First-principles data

compound & functional & remark & ETS − EIS, with the reactants adsorbed separately as the initial state [eV] \\
\hline
surface step CH3CO* + O* → CH2CO* + OH* on the (0001) face of ruthenium & RPBE//rev-vdW-DF2 & the barrier may be too low, as DFT didn't follow the whole path & 1.52 \\